r²SCAN+rVV10 run on a free-standing (111) film of 5 cation layers cut from polar orthorhombic (Pca21) HfO2, polar axis c, with 1 × (O replaced by 2 F) on each face per 45 Å² cell (remark: the same calculation in HSE06 missed its lab check; the k-mesh can miss a band edge) finished: bulk-referenced ionization potential of the positively polarized surface = 6.81 eV, ionization energy from the bulk VBM at the negative polar surface = 9.14 eV
HSE06 on r²SCAN+rVV10 geometries run on free-standing (010) slab of monoclinic (P21/c) ZrO2 with 6 cation layers, both in-plane lattice parameters strained by -3%, bare faces (remark: not checked against measurements; the k-mesh can miss a band edge) finished: average ionization potential of the two surfaces = 9.11 eV, E_vac − E_CBM averaged over both faces = 4.02 eV, computed band-gap energy (counting any surface states) = 5.09 eV
one-shot HSE06 on r²SCAN+rVV10 orbitals and geometries run on unsupported 2-cation-layer (001) slab cleaved from ferroelectric o-Hf0.5Zr0.5O2 (Pca21), polar c axis, alternating Hf and Zr planes, 2 O per 26 Å² cell on each surface replaced by 2 F apiece, surfaces labeled by the as-cut polarization (remark: not checked against measurements; the film left that phase as it relaxed, and what it became depends on the search; the k-mesh can miss a band edge) finished: ionization potential E_vac − E_VBM at the positively polarized surface = 8.67 eV, E_vac − E_VBM at the negative polar surface = 8.67 eV, χ (P⁺ surface) = 2.60 eV, electron affinity (EA) on the face with negative polarisation charge = 2.60 eV, computed band-gap energy (counting any surface states) = 6.07 eV